Computed values

| Crystal | Symmetry | Functional | Result |
|---|---|---|---|
| RbLiTe | P63/mmc | r2SCAN with spin-orbit coupling | r²SCAN spin-splitting energy ΔE at the CBM 0.000 meV; VB-edge spin splitting Δv from r2SCAN 0.000 meV; r2SCAN k-linear spin-splitting coefficient at the CBM 0.00 eV Å; linear spin-splitting coefficient at the valence band maximum (r2SCAN) 0.00 eV Å; r2SCAN VBM valley splitting 0.000 meV |
| Lu2IrPt | P4/mmm | r2SCAN, from the Fermi surface | mean intraband plasma frequency 6.34 eV |
| W2ReOs4SiB2 | P4/mbm | DFT (r2SCAN) | 58.4 nm reflectivity calculated with time-dependent DFT 38.8 %; 30.4 nm reflectivity calculated with time-dependent DFT 0.71 %; TDDFT absorption depth at 58.4 nm 4.7 nm; TDDFT absorption depth at 30.4 nm 20.6 nm |
| orthorhombic Ti2NiB2H | Cmmm, No. 65 | DFT-PBE | net magnetization 0.00 μB/atom |